transition-state theory on r2SCAN+rVV10 predicts that a lone Sb adatom at a square-microfaceted A step on Zn(0001) (remark: this method missed its lab check on barriers) has a rate per path of descending the step by a hop (25 °C) of 7.2e+10 s⁻¹.